First-principles data

Co$_{2}$RhNi$_{3}$Zn$_{6}$ (space group Immm, No. 71) was studied in v2-sregTM, where its N(E) within ~0.4 eV of E$_{F}$ equals 0.632 states/eV per atom. Within r²SCAN, ZrPt6Si4 (space group P-6m2) is found to have a volume per atom of 15.3 A^3/atom. Within HSE, Ba$_{2}$PbV$_{6}$O$_{18}$ (space group C222, No. 21) (remark: doubtful: the cell and its end members may not have kept one structure) is found to have an energy relative to the composition-weighted average of BaV$_{2}$O$_{6}$ and PbV$_{2}$O$_{6}$ in their C222 forms of 5.239 meV per atom. Within PET-OMAD-S (machine-learned potential), Mg$_{6}$Al$_{2}$N (space group Fm$\bar{3}$m, No. 225) (fixed Mg$_{6}$In$_{2}$N cell) (remark: without LO-TO splitting) is found to have a highest phonon wavenumber at q = 0 (without LO–TO splitting) of 437 cm⁻¹. LuGeS (space group P4/nmm, No. 129) was studied in r2SCAN+SOC, where its volume per atom equals 19.6 A^3/atom. Within GGA-PBEsol, Mo$_{4}$IrPt$_{3}$ (space group Amm2, No. 38) is found to have a lowest optical phonon frequency at Γ (imaginary shown as negative) of 103.3 cm⁻¹, an electron-phonon mass enhancement parameter λ of 0.321 and an electronic MFP λ$_{e}$ (T = 300 K) of 7.903 nm. Ag$_{2}$CdGeSeTe$_{3}$ (space group Cm, No. 8) was studied in AM05 (remark: doubtful: it includes the strain energy of another functional's geometry), where its E$_{f}$ equals -0.16 eV/atom. Within GW (G0W0 from r2SCAN), RbGeH$_{3}$ (germylrubidium) (space group R3m, No. 160) (fixed CsGeH$_{3}$ cell) is found to have a calculated bandgap of 3.47 eV. Ca$_{2}$Al$_{3}$InO$_{8}$ (space group Pm, No. 6) was studied in HSE, where its Voigt–Reuss–Hill shear modulus equals 76.16 GPa, its E$_{Hill}$ equals 195.5 GPa, its highest Γ-point phonon frequency of the simulation cell equals 751.7 cm⁻¹, its energy relative to the composition-weighted average of CaAl$_{2}$O$_{4}$ and CaIn$_{2}$O$_{4}$ in their P21/m forms equals 50.5 meV per atom, its Poisson's ratio (Voigt–Reuss–Hill average) equals 0.284 and its isotropic aggregate V$_{P}$ equals 7.687 km s⁻¹. In$_{2}$Al$_{2}$P$_{3}$As (space group R3m, No. 160) (-1.5% (0001) biaxial strain) was studied in GGA-PBEsol, where its volume per atom equals 22.9 A^3/atom. YAg (space group P6$_{3}$/mmc, No. 194) was studied in r²SCAN, where its elastic stiffness constant C$_{33}$ equals 77.10 GPa, its elastic stiffness constant C$_{44}$ equals 32.82 GPa and its Poisson's ratio (Voigt–Reuss–Hill average) equals 0.412. Within GGA-PBEsol, Ti2N2O (space group I4/mmm) is found to have a lowest optical phonon frequency at Γ (imaginary shown as negative) of 201.9 cm⁻¹.